Compound; System; Functional; Remark; Result
thermal ALD of Al3Ta on Al-terminated Al3Ta(110) from Ta(CH3)3Cl2, then Al(CH3)3; doses: 10 Pa for 2 s then 100 Pa for 10 s, with 5 s purges; a mean-field microkinetic model on rev-vdW-DF2 (worse than guessing on published processes); "this model missed its lab check; growth from the precursor alone may be false; the model has no sink for the precursor's carbon, so any that stays limits growth; saturation is unsure, as dense layers rebuild the surface; no growth of Al3Ta, with solid TaC favoured; that may be false, as this functional puts deposition too far uphill"; "net Al atom uptake per ALD cycle at 200 °C 0.00 atoms/nm²; net Ta atom uptake per ALD cycle at 200 °C 0.00 atoms/nm²"
thermal ALD of Ni2Al3 on Al-terminated Ni2Al3(10-11) from Ni(tmeda)Cl2, then Al(N(CH3)2)3, then H2; doses: 10 Pa for 2 s then 100 Pa for 10 s then 100 Pa for 10 s, with 5 s purges, tmeda: tetramethylethylenediamine; a mean-field microkinetic model on optB88-vdW//rev-vdW-DF2 (worse than guessing on published processes); "this model missed its lab check; the precursor already loosens a ligand as it lands; the model has no sink for the precursor's carbon, so any that stays limits growth; self-limited growth, off the film's composition, with solid C favoured"; "net Al atom uptake per ALD cycle at 300 °C 0.92 atoms/nm²; net Ni atom uptake per ALD cycle at 300 °C 2.6 atoms/nm²"
thermal ALD of CuAl2 on Al/Cu-terminated θ-CuAl2(101) from [CuI]3, then AlH3(N(CH3)3); doses: 10 Pa for 2 s then 100 Pa for 10 s, with 5 s purges; a mean-field microkinetic model on rev-vdW-DF2 (worse than guessing on published processes); "this model missed its lab check; growth may be false or begin too cold, as the functionals may put it too far downhill; growth from the precursor alone may be false; some by-products' volatility is assumed; saturation is unsure, as dense layers rebuild the surface; unlimited, CVD-like growth from an endless supply of gas, off the film's composition; the co-reactant alone keeps depositing its own metal"; "net Al atom uptake per ALD cycle at 200 °C 970000 atoms/nm²; net Cu atom uptake per ALD cycle at 200 °C 2000 atoms/nm²; net Al atom uptake per ALD cycle at 300 °C 8.7e+06 atoms/nm²; net Cu atom uptake per ALD cycle at 300 °C 44000 atoms/nm²; net Al atom uptake per ALD cycle at 400 °C 1.1e+07 atoms/nm²; net Cu atom uptake per ALD cycle at 400 °C 150000 atoms/nm²"
NiAl thermal ALD (substrate: Al-terminated NiAl(100), first pulse: Ni(tmeda)Cl₂, second pulse: AlH(CH₃)₂); doses: 10 Pa for 2 s then 100 Pa for 10 s, with 5 s purges, tmeda: tetramethylethylenediamine; a mean-field microkinetic model on rev-vdW-DF2 (worse than guessing on published processes); "this model missed its lab check; growth from the precursor alone may be false; the precursor already loosens a ligand as it lands; the model has no sink for the precursor's carbon, so any that stays limits growth; saturation is unsure, as dense layers rebuild the surface; the cycles deposit an excess of the co-reactant's metal, off the film's composition, with solid C favoured; the co-reactant alone keeps depositing its own metal"; "net Al atom uptake per ALD cycle at 200 °C 54000 atoms/nm²; net Ni atom uptake per ALD cycle at 200 °C 1.2 atoms/nm²"
Ru₃(CO)₁₂/AlH(CH₃)₂ thermal ALD of RuAl (Ru₃(CO)₁₂ dosed first) on Al/Ru-terminated RuAl(110); doses: 10 Pa for 2 s then 100 Pa for 10 s, with 5 s purges; a mean-field microkinetic model on r²SCAN+rVV10//rev-vdW-DF2 (worse than guessing on published processes); "this model missed its lab check; growth from the precursor alone may be false; the model has no sink for the precursor's carbon, so any that stays limits growth; saturation is unsure, as dense layers rebuild the surface; the slab's lower magnetic state isn't used; unlimited, CVD-like growth from an endless supply of gas, off the film's composition, with solid C favoured; the co-reactant alone keeps depositing its own metal"; "net Al atom uptake per ALD cycle at 300 °C 540 atoms/nm²; net Ru atom uptake per ALD cycle at 300 °C 17 atoms/nm²"
thermal ALD of CuAl on Al/Cu-terminated η2-CuAl(001) (axes b < c < a) from Cu(hfac)2, then AlH(CH3)2; doses: 10 Pa for 2 s then 100 Pa for 10 s, with 5 s purges, hfac: hexafluoroacetylacetonate; a mean-field microkinetic model on RPBE//rev-vdW-DF2 (worse than guessing on published processes); "this model missed its lab check; the precursor already loosens a ligand as it lands; the model has no sink for the precursor's carbon, so any that stays limits growth; some by-products' volatility is assumed; saturation is unsure, as dense layers rebuild the surface; the cycles deposit an excess of the co-reactant's metal, with solid Al2O3 favoured; the co-reactant alone keeps depositing its own metal; not yet steady"; "net Al atom uptake per ALD cycle at 300 °C 1000 atoms/nm²; net Cu atom uptake per ALD cycle at 300 °C 0.0069 atoms/nm²"